- TiN (#225), freestanding nanowire (growth direction [111], diameter 1.26 nm), modeled as a periodic Ti$_{48}$N$_{48}$ cell of 96 atoms: RPBE on rescaled r²SCAN geometries (remark: this method missed its lab check on elements' work functions) work function 3.13 eV
- an adlayer of Cp on Ir(100), 1.19 nm² cell: rev-vdW-DF2 work function (0.8 per nm²) 4.92 eV, mean Bader charge per adsorbate (0.8 per nm²) -0.12 e, work function (1.7 per nm²) 4.30 eV, mean Bader charge per adsorbate (1.7 per nm²) -0.20 e, work function (2.5 per nm²) 3.93 eV, mean Bader charge per adsorbate (2.5 per nm²) -0.28 e
- Al(100) slab, initially bare, with N surface coverage of 9.4 atoms per square nanometre, surface area of 1.27 nm² per cell: rev-vdW-DF2//r²SCAN+rVV10 (remark: a rebuilt layer, which a real surface needn't reach; r2SCAN+rVV10 missed its lab check on level shifts) work function 3.90 eV, change in work function from the unmodified surface -0.54 eV
- ZrN (#225), free-standing (110) slab, 1.78 nm thick,, 11-atomic-layer-thick film: RPBE on rescaled r²SCAN geometries (remark: this method missed its lab check on elements' work functions) work function 3.30 eV
- TaN (#187), free-standing (0001) slab, 1.3 nm thick,, 9 atomic layers thick, Ta-terminated top and bottom, top side covered with 6.7 ordered F adatoms per nm²: PBEsol on rescaled r²SCAN geometries (remark: this method missed its lab check on elements' work functions) work function (mean of the top and bottom faces) 4.79 eV
- Nb(110) slab, initially bare, with O surface coverage of 4.3 atoms per square nanometre, surface area of 0.92 nm² per cell: rev-vdW-DF2//r²SCAN+rVV10 (remark: r2SCAN+rVV10 missed its lab check on level shifts) work function 4.48 eV, change in work function from the unmodified surface -0.24 eV
- Ru$_{2}$Si (#62), freestanding nanowire (growth direction [100], diameter 0.87 nm), modeled as a periodic Ru$_{16}$Si$_{8}$ cell of 24 atoms: r2SCAN meta-GGA (remark: this method missed its lab check on elements' work functions; partly reconstructed from the ideal cut) work function 4.59 eV
- Ag (#225), free-standing (111) slab, 0.71 nm thick,, 3 atomic planes, ordered array of 6.9 H adatoms per nm² on the upper surface: PBEsol on rescaled r²SCAN geometries (remark: this method missed its lab check on elements' work functions) work function (mean of the top and bottom faces) 4.64 eV
- CoSi (#198), free-standing (100) slab, 0.66 nm thick,, 12 atomic layers thick, Co/Si termination on both sides, each cut 0.87 Å above the adjacent Co/Si layer, ordered Cl adsorption on the top side at a coverage of 5.2 atoms/nm²: RPBE on rescaled r²SCAN geometries (remark: this method missed its lab check on elements' work functions) work function (mean of the top and bottom faces) 4.78 eV
- an adlayer of Me-amd on Al/Ru-terminated RuAl(110), 1.77 nm² cell, Me-amd: N,N'-dimethylacetamidinate: rev-vdW-DF2 work function (2.3 per nm²) 3.07 eV, mean Bader charge per adsorbate (2.3 per nm²) -0.46 e, work function (2.8 per nm²) 2.93 eV, mean Bader charge per adsorbate (2.8 per nm²) -0.63 e, work function (3.4 per nm²) 2.54 eV, mean Bader charge per adsorbate (3.4 per nm²) -0.65 e
- Nb3Al (Pm-3n), free-standing 0.98 nm thick (100) film, 7 atomic layers, both faces Al/Nb-terminated: r2SCAN meta-GGA (remark: this method missed its lab check on elements' work functions; magnetic here, unlike the bulk, perhaps spuriously) work function 4.23 eV
- Al$_{3}$Sc (#221), free-standing (110) slab, 1.3 nm thick,, 9 atomic layers thick, Al-terminated top and bottom, top side covered with 4.2 ordered N adatoms per nm²: r2SCAN meta-GGA (remark: this method missed its lab check on elements' work functions) work function (mean of the top and bottom faces) 4.20 eV